{"compound": "TiN (titanium mononitride)", "space_group": "Fm-3m, No. 225", "system": "point defect Ag_Ti", "method": "r²SCAN", "Bader charge of Ag [e]": 0.55, "magnetic moment of Ag [μB]": 0.0, "relaxation volume [Å³]": 6.1, "shortest Ag-N distance [Å]": 2.28}